DFT results

Q: What does RPBE on r2SCAN geometries give for vacancy-mediated Zr diffusion in TiB₂ (P6/mmm) (on Ti's site, paired with a vacancy of Ti, rich limits set by the pure elements or spontaneous vacancies, ignoring other compounds) (remark: the same calculation in r2SCAN missed its lab check; may not be converged with the cell's size; diffusion in real samples may be far faster)?
A: The Ea for diffusion, equilibrium cv, Ti-rich is 11.04 eV and the Ea for diffusion, equilibrium cv, B-rich is 7.93 eV.

Q: What does RPBE on r2SCAN geometries give for vacancy-mediated Ta diffusion in IrSi (Pnma) (on Ir's site, paired with a vacancy of Ir, axes b < a < c, rich limits set by the pure elements or spontaneous vacancies, ignoring other compounds) (remark: the same calculation in r2SCAN missed its lab check; an upper bound; diffusion in real samples may be far faster)?
A: The Ea for diffusion, equilibrium cv, Ir-rich is 4.47 eV and the Ea for diffusion, equilibrium cv, Si-rich is 3.14 eV.

Task: estimate the RPBE on r2SCAN geometries result for vacancy-mediated Re diffusion in TiRu (Pm3̄m) (on Ti's site, paired with a vacancy of Ti, rich limits set by the pure elements or spontaneous vacancies, ignoring other compounds) (remark: the same calculation in r2SCAN missed its lab check; may not be converged with the cell's size; diffusion in real samples may be far faster).
Answer: Ea for diffusion, equilibrium cv, Ru-rich 5.04 eV and Ea for diffusion, equilibrium cv, Ti-rich 6.52 eV

Task: estimate the optB86b-vdW on r2SCAN geometries result for Mn migration by the vacancy mechanism in NbC (Fm-3m) (on C's site, paired with a vacancy of C, rich limits set by the pure elements or spontaneous vacancies, ignoring other compounds) (remark: the same calculation in r2SCAN missed its lab check; diffusion in real samples may be far faster).
Answer: Ea for diffusion, equilibrium cv, Nb-rich 1.91 eV and Ea for diffusion, equilibrium cv, C-rich 2.03 eV

Q: What does RPBE on r2SCAN geometries give for vacancy-mediated Cu diffusion in NbSi₂ (P6₂22) (on Nb's site, paired with a vacancy of Nb, rich limits set by the pure elements or spontaneous vacancies, ignoring other compounds) (remark: the same calculation in r2SCAN missed its lab check; an upper bound; diffusion in real samples may be far faster)?
A: The Ea for diffusion, equilibrium cv, Nb-rich is 7.77 eV and the Ea for diffusion, equilibrium cv, Si-rich is 6.19 eV.

Task: estimate the DFT (r2SCAN) result for vacancy-mediated Ru diffusion in AlNi (Pm3̄m) (starting from Ru on Al's site and a vacancy of Al, whose lowest pair has Ru moved to Ni's site, rich limits set by the pure elements or spontaneous vacancies, ignoring other compounds) (remark: this method missed its lab check; a lower, disordered structure isn't counted; an upper bound; diffusion in real samples may be far faster).
Answer: Ea for diffusion, equilibrium cv, Ni-rich 2.90 eV and Ea for diffusion, equilibrium cv, Al-rich 3.95 eV

Task: estimate the optB86b-vdW on r2SCAN geometries result for vacancy-mediated Ge diffusion in AlSc (Pm3̄m) (starting from Ge on Sc's site and a vacancy of Sc, whose lowest pair has Ge moved to Al's site, rich limits set by the pure elements or spontaneous vacancies, ignoring other compounds) (remark: the same calculation in r2SCAN missed its lab check; an upper bound; diffusion in real samples may be far faster).
Answer: Ea for diffusion, equilibrium cv, Sc-rich 1.88 eV and Ea for diffusion, equilibrium cv, Al-rich 0.93 eV

Q: What does PBEsol on r2SCAN geometries give for Ni migration by the vacancy mechanism in Ti2AlC (P63/mmc) (on Al's site, paired with a vacancy of Al) (remark: the same calculation in r2SCAN missed its lab check; a lower path may be missing; diffusion in real samples may be far faster)?
A: The activation energy of diffusion with equilibrium vacancies, referenced to bulk Al is 3.70 eV.

Q: What does RPBE on r2SCAN geometries give for vacancy-mediated K diffusion in VN (P6̄m2) (on V's site, paired with a vacancy of V, rich limits set by the pure elements or spontaneous vacancies, ignoring other compounds) (remark: the same calculation in r2SCAN missed its lab check; a structure wasn't relaxed in its final electronic state; diffusion in real samples may be far faster)?
A: The Ea for diffusion, equilibrium cv, V-rich is 5.66 eV and the Ea for diffusion, equilibrium cv, N-rich is 3.71 eV.

Task: estimate the DFT (r2SCAN) result for vacancy-mediated Y diffusion in Ta₂C (P3̄m1) (on Ta's site, paired with a vacancy of Ta, rich limits set by the pure elements or spontaneous vacancies, ignoring other compounds) (remark: this method missed its lab check; diffusion in real samples may be far faster).
Answer: Ea for diffusion, equilibrium cv, Ta-rich 8.60 eV and Ea for diffusion, equilibrium cv, C-rich 7.51 eV

Task: estimate the PBEsol on r2SCAN geometries result for vacancy-mediated In diffusion in HfC (Fm3̄m) (on C's site, paired with a vacancy of C, rich limits set by the pure elements or spontaneous vacancies, ignoring other compounds) (remark: the same calculation in r2SCAN missed its lab check; diffusion in real samples may be far faster).
Answer: Ea for diffusion, equilibrium cv, Hf-rich 3.46 eV and Ea for diffusion, equilibrium cv, C-rich 4.68 eV

Task: estimate the optB86b-vdW on r2SCAN geometries result for vacancy-mediated Os diffusion in Nb (Im3̄m) (on Nb's site, paired with a vacancy of Nb) (remark: the same calculation in r2SCAN missed its lab check on differences between solutes).
Answer: Ea for diffusion, equilibrium cv 4.57 eV and activation energy of diffusion at a fixed vacancy concentration 1.77 eV

Q: What does optB86b-vdW on r2SCAN geometries give for vacancy-mediated Na diffusion in Al₃Nb (I4/mmm) (on Al's site, paired with a vacancy of Al, rich limits set by the pure elements or spontaneous vacancies, ignoring other compounds) (remark: the same calculation in r2SCAN missed its lab check; an upper bound; diffusion in real samples may be far faster)?
A: The Ea for diffusion, equilibrium cv, Nb-rich is 2.88 eV and the Ea for diffusion, equilibrium cv, Al-rich is 3.44 eV.

Task: estimate the PBEsol on r2SCAN geometries result for vacancy-mediated Ca diffusion in CoSi₂ (Fm3̄m) (on Si's site, paired with a vacancy of Si, rich limits set by the pure elements or spontaneous vacancies, ignoring other compounds) (remark: the same calculation in r2SCAN missed its lab check; an upper bound; diffusion in real samples may be far faster).
Answer: Ea for diffusion, equilibrium cv, Co-rich 1.86 eV and Ea for diffusion, equilibrium cv, Si-rich 2.73 eV

Task: estimate the RPBE on r2SCAN geometries result for vacancy-mediated Ir diffusion in ZrN (Fm3̄m) (on Zr's site, paired with a vacancy of Zr, rich limits set by the pure elements or spontaneous vacancies, ignoring other compounds) (remark: the same calculation in r2SCAN missed its lab check; diffusion in real samples may be far faster).
Answer: Ea for diffusion, equilibrium cv, Zr-rich 4.26 eV and Ea for diffusion, equilibrium cv, N-rich 2.29 eV

Task: estimate the DFT (r2SCAN) result for Zn migration by the vacancy mechanism in IrO2 (P42/mnm) (on Ir's site, paired with a vacancy of Ir, rich limits set by the pure elements or spontaneous vacancies, ignoring other compounds) (remark: this method missed its lab check; a structure wasn't relaxed in its final electronic state; diffusion in real samples may be far faster).
Answer: Ea for diffusion, equilibrium cv, Ir-rich 8.09 eV and Ea for diffusion, equilibrium cv, O-rich 5.23 eV

Task: estimate the optB86b-vdW on r2SCAN geometries result for vacancy-mediated Ta diffusion in Al₃Ni₂ (P3̄m1) (on Ni's site, paired with a vacancy of Ni, rich limits set by the pure elements or spontaneous vacancies, ignoring other compounds) (remark: the same calculation in r2SCAN missed its lab check; may not be converged with the cell's size; an upper bound; diffusion in real samples may be far faster).
Answer: Ea for diffusion, equilibrium cv, Ni-rich 2.83 eV and Ea for diffusion, equilibrium cv, Al-rich 1.29 eV

Q: What does PBEsol on r2SCAN geometries give for vacancy-mediated Sn diffusion in HfN (Fm3̄m) (on Hf's site, paired with a vacancy of Hf, rich limits set by the pure elements or spontaneous vacancies, ignoring other compounds) (remark: the same calculation in r2SCAN missed its lab check; diffusion in real samples may be far faster)?
A: The Ea for diffusion, equilibrium cv, Hf-rich is 5.91 eV and the Ea for diffusion, equilibrium cv, N-rich is 4.01 eV.

Q: What does optB86b-vdW on r2SCAN geometries give for vacancy-mediated Mo diffusion in TaN (P6̄2m) (on Ta's site, paired with a vacancy of Ta, rich limits set by the pure elements or spontaneous vacancies, ignoring other compounds) (remark: the same calculation in r2SCAN missed its lab check; may not be converged with the cell's size; diffusion in real samples may be far faster)?
A: The Ea for diffusion, equilibrium cv, Ta-rich is 6.74 eV and the Ea for diffusion, equilibrium cv, N-rich is 4.06 eV.

Q: What does DFT (r2SCAN) give for vacancy-mediated Cr diffusion in Ta₂N (P3̄1m) (on Ta's site, paired with a vacancy of Ta, rich limits set by the pure elements or spontaneous vacancies, ignoring other compounds) (remark: this method missed its lab check; diffusion in real samples may be far faster)?
A: The Ea for diffusion, equilibrium cv, Ta-rich is 5.52 eV and the Ea for diffusion, equilibrium cv, N-rich is 3.97 eV.

Task: estimate the optB86b-vdW on r2SCAN geometries result for vacancy-mediated Ta diffusion in AlV₂C (P6₃/mmc) (on Al's site, paired with a vacancy of Al) (remark: the same calculation in r2SCAN missed its lab check; diffusion in real samples may be far faster).
Answer: activation energy of diffusion with equilibrium vacancies, referenced to bulk Al 4.04 eV

Q: What does RPBE on r2SCAN geometries give for vacancy-mediated Ta diffusion in Pd₂Si (P6̄2m) (on Pd's site, paired with a vacancy of Pd, rich limits set by the pure elements or spontaneous vacancies, ignoring other compounds) (remark: the same calculation in r2SCAN missed its lab check; diffusion in real samples may be far faster)?
A: The Ea for diffusion, equilibrium cv, Pd-rich is 2.80 eV and the Ea for diffusion, equilibrium cv, Si-rich is 1.81 eV.

Q: What does DFT (r2SCAN) give for vacancy-mediated Sn diffusion in RuSi (Pm3̄m) (starting from Sn on Ru's site and a vacancy of Ru, whose lowest pair has Sn moved to Si's site, rich limits set by the pure elements or spontaneous vacancies, ignoring other compounds) (remark: this method missed its lab check; may not be converged with the cell's size; an upper bound; diffusion in real samples may be far faster)?
A: The Ea for diffusion, equilibrium cv, Ru-rich is 3.70 eV and the Ea for diffusion, equilibrium cv, Si-rich is 3.43 eV.

Task: estimate the DFT (r2SCAN) result for Nb migration by the vacancy mechanism in Zr (P63/mmc) (on Zr's site, paired with a vacancy of Zr) (remark: this method missed its lab check on differences between solutes).
Answer: Ea for diffusion, equilibrium cv 2.94 eV and activation energy of diffusion at a fixed vacancy concentration 0.64 eV

Q: What does DFT (r2SCAN) give for vacancy-mediated Mo diffusion in AlOs (Pm3̄m) (on Al's site, paired with a vacancy of Al, rich limits set by the pure elements or spontaneous vacancies, ignoring other compounds) (remark: this method missed its lab check; diffusion in real samples may be far faster)?
A: The Ea for diffusion, equilibrium cv, Os-rich is 7.35 eV and the Ea for diffusion, equilibrium cv, Al-rich is 8.23 eV.

Task: estimate the RPBE on r2SCAN geometries result for vacancy-mediated Re diffusion in RhSi (Pnma) (on Rh's site, paired with a vacancy of Rh, axes b < a < c, rich limits set by the pure elements or spontaneous vacancies, ignoring other compounds) (remark: the same calculation in r2SCAN missed its lab check; diffusion in real samples may be far faster).
Answer: Ea for diffusion, equilibrium cv, Rh-rich 5.27 eV and Ea for diffusion, equilibrium cv, Si-rich 3.69 eV

Q: What does PBEsol on r2SCAN geometries give for Sb migration by the vacancy mechanism in Al (Fm-3m) (on Al's site, paired with a vacancy of Al) (remark: the same calculation in r2SCAN missed its lab check on differences between solutes)?
A: The Ea for diffusion, equilibrium cv is 1.03 eV and the activation energy of diffusion at a fixed vacancy concentration is 0.34 eV.

Q: What does optB86b-vdW on r2SCAN geometries give for vacancy-mediated K diffusion in ZrSi₂ (Cmcm) (on Si's site, paired with a vacancy of Si, axes c < a < b, rich limits set by the pure elements or spontaneous vacancies, ignoring other compounds) (remark: the same calculation in r2SCAN missed its lab check; diffusion in real samples may be far faster)?
A: The Ea for diffusion, equilibrium cv, Zr-rich is 0.74 eV and the Ea for diffusion, equilibrium cv, Si-rich is 1.75 eV.

Q: What does optB86b-vdW on r2SCAN geometries give for vacancy-mediated Ru diffusion in NiSi₂ (Fm3̄m) (on Ni's site, paired with a vacancy of Ni, rich limits set by the pure elements or spontaneous vacancies, ignoring other compounds) (remark: the same calculation in r2SCAN missed its lab check; an upper bound; diffusion in real samples may be far faster)?
A: The Ea for diffusion, equilibrium cv, Ni-rich is 5.86 eV and the Ea for diffusion, equilibrium cv, Si-rich is 4.88 eV.

Task: estimate the optB86b-vdW on r2SCAN geometries result for vacancy-mediated Ag diffusion in Nb₄N₃ (I4/mmm) (on Nb's site, paired with a vacancy of Nb, rich limits set by the pure elements or spontaneous vacancies, ignoring other compounds) (remark: the same calculation in r2SCAN missed its lab check; diffusion in real samples may be far faster).
Answer: Ea for diffusion, equilibrium cv, Nb-rich 5.20 eV and Ea for diffusion, equilibrium cv, N-rich 3.19 eV

Q: What does RPBE on r2SCAN geometries give for Cd migration by the vacancy mechanism in ZrB2 (P6/mmm) (on Zr's site, paired with a vacancy of Zr, rich limits set by the pure elements or spontaneous vacancies, ignoring other compounds) (remark: the same calculation in r2SCAN missed its lab check; may not be converged with the cell's size; diffusion in real samples may be far faster)?
A: The Ea for diffusion, equilibrium cv, Zr-rich is 9.95 eV and the Ea for diffusion, equilibrium cv, B-rich is 6.96 eV.

Q: What does DFT (r2SCAN) give for diffusion of Ti-site Ir via Ti vacancies in Ti₂CN (I4₁/amd) (an ordered alloy) (remark: this method missed its lab check; diffusion in real samples may be far faster)?
A: The activation energy of diffusion with equilibrium vacancies, referenced to bulk Ti is 9.39 eV.